Simulation summary

Compound & Symmetry & Case & Theory & Remark & net magnetization [μ_B/atom] \\
\hline
corundum-type V2O3 & - & (11-20)-plane biaxial strain: -1% & r²SCAN & - & 0.80 \\
monoclinic FeCo4Ni8 & C2/m & external pressure of 8 GPa & HSE12 & - & 1.31 \\
MoTlOCl4 & C2 & +2% uniaxial strain along [001] & TASK & - & 0.14 \\
Mn6C2O & P42/mnm & - & HSE06 & - & 2.23 \\
tetragonal Mg2GdAg & I4/mmm & - & WC & - & 0.00 \\
MnN & I4/mmm & +1% biaxial strain in the (001) plane & LDA & - & 0.00 \\
tetragonal Fe3Pt2Pd3 & P-4m2 & (001)-plane biaxial strain: +4.5% & PBEsol & - & 1.33 \\
monoclinic Mn6S4SeTe & Cm & lattice fixed to that of Cd6S4SeTe & r2SCAN+rVV10 & - & 2.50 \\
FeMgSe & P-3m1 & - & LDA & - & 0.76 \\
orthorhombic Fe5B2 & Cmmm & - & mBEEF & - & 1.64 \\
monoclinic Fe2P2O7 & C2/m & [010] axis strained uniaxially by -0.5% & LDA & - & 0.73 \\
monoclinic Nb2CrMn3Co6 & C2/m & - & HSE06 & - & 1.61 \\
monoclinic Mg2Mn2S3Te & Cm & up-up-down spin configuration & MS1 & - & 0.42 \\
monoclinic VSn2S4Se2 & Cm & magnetic moments reversed on every other (010) plane & r2SCAN+D3(BJ) & - & 0.00 \\
monoclinic SeO4 & C2/c & - & HSE06+D3(BJ) & not the ground state & 0.40 \\
tetragonal Fe3Co4 & I4/mmm & - & MVS & - & 2.29 \\
hexagonal Y2TiPd6 & P6/mmm & lattice fixed to that of Y2TiCu6 & PBEsol & - & 0.09 \\
rhombohedral TiVMo2O6 & R3 & [0001] axis strained uniaxially by +1% & PBEsol & doubtful & 0.09 \\
tetragonal Sr2NiO3F & P4/nmm & - & rMGGAC & - & 0.14 \\
monoclinic TbHO2 & - & - & PBEsol & - & 1.50 \\
tetragonal Pt2CoAl4 & P4/mmm & - & PBEsol+SOC & - & 0.16 \\
cubic FeIrCuZn & F-43m & - & PBEsol & - & 0.79 \\
orthorhombic MnSn6 & Cmcm & - & PBEsol & - & 0.44 \\
Mn4Ni5 & I4/mmm & +3% biaxial strain in the (001) plane & HSE06 & not the ground state & 2.08 \\